Simulation summary

Formula	System	Method	Remark	Formation energy at the most stable site (charge +2) [eV]
an O vacancy in amorphous InGaZnO4 of low density (5.53 g/cm³)	168-atom sample no. 4, Fermi level at the conduction band minimum, against ½O2	HISS	a learned potential made the glass; not checked against measurements; corrected for the glass's own relaxation	3.77